Task: estimate the HSE06 hybrid DFT result for tetragonal RbKSe [No. 129].
Answer: mean atomic volume 37.8 Å³ per atom

Task: estimate the r2SCAN meta-GGA result for monoclinic In5GaP2Bi4 [No. 5].
Answer: mean atomic volume 32.6 Å³ per atom

Task: estimate the vdW-DF-cx result for orthorhombic WVSiGe [No. 25].
Answer: calculated VBM–CBM gap 0.00 eV

Task: estimate the r2SCAN meta-GGA result for Ba2Au2Ag2Sn3Ge [C2].
Answer: compression modulus 60 GPa

Task: estimate the r2SCAN meta-GGA result for TiPt5P [P4/mmm] (+0.75% shear strain between [110] and [001]).
Answer: average nearest-neighbor distance 2.540 angstrom, shortest Pt–neighbor distance in the first coordination shell 2.445 angstrom and longest Pt bond length in the first coordination shell 2.793 angstrom

Q: What does N12 give for orthorhombic CaAl2PtPb [No. 42]?
A: The mean atomic volume is 21.4 Å³ per atom.

Q: What does HISS give for monoclinic Na2Ga2O2SSe [No. 6] (under biaxial strain of +2% in the (001) plane, other dimensions fixed)?
A: The calculated VBM–CBM gap is 3.98 eV.

Q: What does PET-OMat-S (machine-learned potential) give for orthorhombic Ta5Ru [No. 65] (+3% uniaxial strain parallel to [100]) (remark: without LO-TO splitting)?
A: The highest-frequency Γ mode without LO–TO splitting is 191 cm⁻¹.